{"compound": "hydroxylated β-Ga₂O₃(010) surface with 5.8 terminal and 5.8 bridging OH groups per nm²", "system": "band of the Ga-O stretch of OH bonded to Ga (the highest in wavenumber of 3 such; 4 modes per cell), 1.4 nm² supercell", "method": "r²SCAN+rVV10", "remark": "not checked against measurements; noisy force constants", "infrared intensity I_⊥ (per cell, field perpendicular to the surface plane) [km/mol]": 75}
{"compound": "Q³ α-cristobalite SiO₂(101) surface (4.9 SiOH nm⁻²)", "system": "band of the Si-H stretch of SiH3 bonded to O (2 modes per cell) at the reacting site after the step Hf-O-H* + SiH3(NiPr2) → Hf-O-SiH3* + HNiPr2 (earlier: HfCl4 binds at O-H and loses Cl as HCl, then H2O replaces the grafted group's Cl with OH, releasing HCl (three times)), 1.6 nm² supercell", "method": "r²SCAN+rVV10", "remark": "not checked against measurements; the product may have lower forms", "infrared intensity I_⊥ (per cell, field perpendicular to the surface plane) [km/mol]": 91}
{"compound": "H–Si(100)(2×1) with one Si–H bond per dimer atom", "system": "band of the antisymmetric deformation of CH3 bonded to Si (6 modes per cell) at the reacting site after the step Si-H* + SiMe3(NMe2) → Si-SiMe3* + HNMe2, 1.2 nm² supercell", "method": "GGA-PBEsol", "remark": "not checked against measurements; the product may have lower forms", "infrared intensity I_⊥ (per cell, field perpendicular to the surface plane) [km/mol]": 6.7}
{"compound": "otherwise H-terminated Ge(001)-2×1", "system": "band of the Ge-H stretch of GeH bonded to two Ge (one mode per cell) at the reacting site after the step GeH3* → GeH* + H2(g) (at the two atoms of one dimer (Ge-GeH3 and Ge-H)), 2.6 nm² supercell", "method": "GGA-PBEsol", "remark": "not checked against measurements; the product may have lower forms", "infrared intensity I_⊥ (per cell, field perpendicular to the surface plane) [km/mol]": 11}
{"compound": "hydroxylated wurtzite ZnO(0001), with 5.6 bridging OH per nm²", "system": "band of the bend of OH bonded to three Zn (mixed with the bend of OH bonded to Mo and Zn; the lower in wavenumber of 2 such; one mode per cell) at the reacting site after the step O-H* + MoO2Cl2 → O-MoO2Cl* + HCl, 1.1 nm² cell", "method": "r²SCAN+rVV10", "remark": "not checked against measurements; the slab has an unscreened polarization field; the product may have lower forms", "infrared intensity I_⊥ (per cell, field perpendicular to the surface plane) [km/mol]": 2.6}
{"compound": "Ru(0001) with no preadsorbed species", "system": "band of the umbrella of CH3 bonded to C (one mode per cell) at the reacting site before the step Et* + H* → C2H6 (earlier: C2H6 dissociates at a bond to H), 1.0 nm² supercell", "method": "rev-vdW-DF2", "remark": "not checked against measurements", "infrared intensity I_⊥ (per cell, field perpendicular to the surface plane) [km/mol]": 0.4}
{"compound": "hydroxylated monoclinic HfO₂(1̄11) slab carrying 2.3 bridging and 2.3 terminal OH groups per square nanometer", "system": "band of the O-H stretch of hydrogen-bonded OH bonded to two Hf (one mode per cell) at the reacting site before the step OH* + CF3COOH → O2CCF3* + H2O, 1.3 nm² supercell", "method": "rev-vdW-DF2", "remark": "not checked against measurements", "infrared intensity I_⊥ (per cell, field perpendicular to the surface plane) [km/mol]": 38}
{"compound": "β-Si₃N₄(0001) with 6.0 NH₂/nm² and 6.0 NH/nm²", "system": "band of the scissor of NH2 bonded to Si (3 modes per cell) at the reacting site after the step N-H* + Hf(NMe2)4 → N-Hf(NMe2)3* + HNMe2, 1.5 nm² supercell", "method": "GGA-PBEsol", "remark": "not checked against measurements; the product may have lower forms; rough, from few k-points", "absolute IR intensity A per cell (E ∥ surface, both directions summed) [km/mol]": 33}
{"compound": "amorphous InGaZnO4 with 6.9 OH per nm²", "system": "band of the bend of OH bonded to Ga and In (the highest in wavenumber of 3 such; one mode per cell), 1.2 nm² cell", "method": "GGA-PBEsol", "remark": "not checked against measurements; one small patch, and a learned potential made the glass", "infrared intensity I_⊥ (per cell, field perpendicular to the surface plane) [km/mol]": 5.6}
{"compound": "hydroxylated α-Al₂O₃(0001) (15.3 bridging OH/nm²)", "system": "band of the bend of OH bonded to two Al (the highest in wavenumber of 3 such; 6 modes per cell) at the reacting site before the step O-H* + Hf(MeCp)2Me(OMe) → O-Hf(MeCp)2(OMe)* + CH4, 1.4 nm² supercell", "method": "GGA-PBEsol", "remark": "not checked against measurements", "infrared intensity I_⊥ (per cell, field perpendicular to the surface plane) [km/mol]": 52}
{"compound": "hydroxylated cubic bixbyite In₂O₃(111) at a bridging OH coverage of 3.4 per nm²", "system": "band of the bend of OH bonded to three In (the lower in wavenumber of 2 such; one mode per cell) at the reacting site after the step O-H* + MoO2Cl2 → O-MoO2Cl* + HCl, 1.8 nm² supercell", "method": "r²SCAN+rVV10", "remark": "not checked against measurements; the product may have lower forms", "infrared intensity I_⊥ (per cell, field perpendicular to the surface plane) [km/mol]": 2.0}
{"compound": "(101̄0) surface of GaN with one OH group bonded to each outermost gallium and one hydrogen atom to each outermost nitrogen", "system": "band of the bend of OH bonded to Ga (6 modes per cell), 1.0 nm² supercell", "method": "rev-vdW-DF2", "remark": "not checked against measurements", "infrared intensity I_⊥ (per cell, field perpendicular to the surface plane) [km/mol]": 150}
{"compound": "(101̄0) surface of AlN with one NH₂ group bonded to each outermost aluminum and one hydrogen atom to each outermost nitrogen", "system": "band of the C-H stretch of CH3 bonded to N (the 2nd highest in wavenumber of 3 such; 2 modes per cell) at the reacting site after the step N-H* + Hf(NEtMe)4 → N-Hf(NEtMe)3* + HNEtMe, 0.9 nm² supercell", "method": "r²SCAN+rVV10", "remark": "not checked against measurements; noisy force constants; the product may have lower forms", "infrared intensity I_⊥ (per cell, field perpendicular to the surface plane) [km/mol]": 53}
{"compound": "(112̄0)-oriented 4H-SiC with hydrogen surface termination outside the reaction site", "system": "band of the antisymmetric deformation of SiH3 bonded to C (the higher in wavenumber of 2 such; one mode per cell) at the reacting site after the step SiH4(g) → SiH3* + H* (at two bonded surface atoms (bare Si and bare C)), 1.1 nm² supercell", "method": "GGA-PBEsol", "remark": "not checked against measurements; the product may have lower forms; rough, from few k-points", "absolute IR intensity A per cell (E ∥ surface, both directions summed) [km/mol]": 17}
{"compound": "Si₀.₅Ge₀.₅(100)-(2×1):H (one H bonded to each dimer atom)", "system": "band of the Si-H stretch of SiH bonded to three Ge (one mode per cell) at the reacting site after the step Si-H* + Hf(NMe2)4 → Si-Hf(NMe2)3* + HNMe2, 1.2 nm² supercell", "method": "GGA-PBEsol", "remark": "not checked against measurements; one random arrangement of the alloy; the product may have lower forms", "infrared intensity I_⊥ (per cell, field perpendicular to the surface plane) [km/mol]": 13}
{"compound": "GaAs(100)-(2×2), ending in As dimers with one H each", "system": "band of the bend of AsH bonded to As and two Ga (the higher in wavenumber of 2 such; 4 modes per cell), 1.3 nm² supercell", "method": "rev-vdW-DF2", "remark": "not checked against measurements", "infrared intensity I_⊥ (per cell, field perpendicular to the surface plane) [km/mol]": 0.4}